Calculated properties

A substitutional Al impurity at the Ge site (Al_Ge) (4-fold site) in SnGe2N4 (R3m) (1 in 8) was studied in DFT (PBEsol), where its total spin magnetic moment of the cell equals 0.998 μ_B and its max. atomic spin moment m_s equals 0.070 μ_B.